Within PBEsol on r²SCAN geometries, substitutional Zn on the Ta site in amorphous TaB₂ (mean over sites) (remark: not checked against measurements; a learned potential made the glass; only 2 sites gave a value; sites were chosen for an easy hop of the host's atom) is found to have a defect-pair binding energy with a neighbouring V_Ta (positive: attractive, negative: repulsive) of 0.18 eV.